First-principles data

We ran DFT-PBEsol on Ga4 Mn3 (space group R3̄m) and found that its lowest ω_opt(Γ) (< 0 if imaginary) is 97.96 cm^-1.

We ran DFT-PBEsol on Au1 Ca1 Sr1 Zn1 (space group Amm2) and found that its lowest ω_opt(Γ) (< 0 if imaginary) is 79.72 cm^-1.

When As1 Ga2 In3 Sb4 (space group Imm2) is calculated with DFT-PBEsol, the lowest ω_opt(Γ) (< 0 if imaginary) is 32.34 cm^-1.

When Br1 Ca1 O1 (space group C2/m) is calculated with MACE-MPA-0+D3(BJ) (machine-learned potential), the lowest ω_opt(Γ) (< 0 if imaginary) is 62.29 cm^-1.

When Ge3 Ta4 V1 (space group I4/mcm) is calculated with DFT-PBEsol, the lowest ω_opt(Γ) (< 0 if imaginary) is 74.72 cm^-1.

When Y6Al2N (space group Fm-3m) is calculated with DFT-PBEsol, the lowest ω_opt(Γ) (< 0 if imaginary) is 51.43 cm^-1.

When Mo1 Se1 Te3 W1 (space group Pmn2₁) is calculated with rVV10, the lowest ω_opt(Γ) (< 0 if imaginary) is 21.12 cm^-1.

We ran DFT-PBEsol on Mg1 Sc1 Y2 (space group P4mm) and found that its lowest ω_opt(Γ) (< 0 if imaginary) is 100.1 cm^-1.

When Nb3 Ta1 Ti1 (space group C2/m) is calculated with DFT-PBEsol, the lowest ω_opt(Γ) (< 0 if imaginary) is 76.28 cm^-1.

We ran DFT-PBEsol on Mo1 Nb4 (space group I4/m) and found that its lowest ω_opt(Γ) (< 0 if imaginary) is 167.2 cm^-1.

When Al3 Au2 Hf2 Rh1 Zr1 (space group Amm2) is calculated with DFT-PBEsol, the lowest ω_opt(Γ) (< 0 if imaginary) is 95.79 cm^-1.

We ran PET-OMat-S (machine-learned potential) on Al6 Co1 Ga2 (space group P6̄2m) and found that its lowest ω_opt(Γ) (< 0 if imaginary) is 90.62 cm^-1.

We ran DFT-PBEsol on In2 La1 Mg1 Zn1 (space group I4̄m2) and found that its lowest ω_opt(Γ) (< 0 if imaginary) is 51.07 cm^-1.

We ran SevenNet-l3i5 (machine-learned potential) on Al1 As2 Hf6 (space group P6̄2m) and found that its lowest ω_opt(Γ) (< 0 if imaginary) is 55.69 cm^-1.

We ran DFT-PBEsol on La1 O6 Sb1 Sn1 (space group P312) and found that its lowest ω_opt(Γ) (< 0 if imaginary) is 124.0 cm^-1, its average ε∞ is 3.994, its orientationally averaged refractive index in the long-wavelength limit is 1.999 and its birefringence n∥ − n⊥ relative to the optic axis is -0.082.

We ran DFT-PBEsol on Cd1 Ga2 Ge1 O6 (space group C2/c) and found that its lowest ω_opt(Γ) (< 0 if imaginary) is 20.85 cm^-1, its average ε∞ is 3.870 and its orientationally averaged refractive index in the long-wavelength limit is 1.967.

When Cr1 Mn1 Ti1 V1 (space group P4mm) is calculated with SevenNet-0 (machine-learned potential), the lowest ω_opt(Γ) (< 0 if imaginary) is 24.51 cm^-1.

We ran PET-OMat-S (machine-learned potential) on Ca1 La2 Zn1 (space group Immm) and found that its lowest ω_opt(Γ) (< 0 if imaginary) is 37.44 cm^-1.

We ran DFT-PBEsol on Ga2 Ru1 Sc4 Zn1 (space group R3̄m) and found that its lowest ω_opt(Γ) (< 0 if imaginary) is 96.85 cm^-1.

We ran SevenNet-l3i5 (machine-learned potential) on HfZr3NbN5 (space group Imm2) and found that its lowest ω_opt(Γ) (< 0 if imaginary) is 94.42 cm^-1.

We ran DFT-PBEsol on La1 Mg2 Zn4 (space group I4/mmm) and found that its lowest ω_opt(Γ) (< 0 if imaginary) is 57.67 cm^-1.

We ran MACE-MPA-0 (machine-learned potential) on Ca1 Ga1 Ni2 (space group P6₃/mmc) and found that its lowest ω_opt(Γ) (< 0 if imaginary) is 50.45 cm^-1.

We ran EAM (force field) on Fe5NiAl6 (space group Cmmm) and found that its lowest ω_opt(Γ) (< 0 if imaginary) is 67.85 cm^-1.

When Y5 Zn1 (space group P4/mmm) is calculated with PET-OMAD-S (machine-learned potential), the lowest ω_opt(Γ) (< 0 if imaginary) is 61.38 cm^-1.

We ran MACE-MPA-0 (machine-learned potential) on Fe3Al2 (space group Fdd2) and found that its lowest ω_opt(Γ) (< 0 if imaginary) is 43.24 cm^-1.

We ran MACE-MPA-0 (machine-learned potential) on Ag1 Co1 Zr4 (space group P4/mcc) and found that its lowest ω_opt(Γ) (< 0 if imaginary) is 65.68 cm^-1.

We ran PET-MAD-S 1.6+D3(BJ) (machine-learned potential) on Ga1 In1 S1 Te1 (space group R3m) and found that its lowest ω_opt(Γ) (< 0 if imaginary) is 46.07 cm^-1.

When Ba1 Cu1 Se3 Y1 (space group P2₁/m) is calculated with DFT-PBEsol, the lowest ω_opt(Γ) (< 0 if imaginary) is 45.84 cm^-1.

When Bi1 O6 Pb2 Ru1 (space group P2₁/c) is calculated with SevenNet-l3i5 (machine-learned potential) (remark: not the ground state), the lowest ω_opt(Γ) (< 0 if imaginary) is 40.83 cm^-1.

When Ta2MoCo (space group P4/mmm) is calculated with MACE-MPA-0 (machine-learned potential), the lowest ω_opt(Γ) (< 0 if imaginary) is 77.39 cm^-1.

When Al4 Pt1 Rh3 (space group P4/mmm) is calculated with PET-MAD-S 1.6 (machine-learned potential) (remark: doubtful: it relaxed to a cell whose proportions differ from the given one's by over 8%), the lowest ω_opt(Γ) (< 0 if imaginary) is 75.17 cm^-1.

We ran DFT-PBEsol on Ca3 In2 Mg3 (space group P6̄2m) and found that its lowest ω_opt(Γ) (< 0 if imaginary) is 68.78 cm^-1.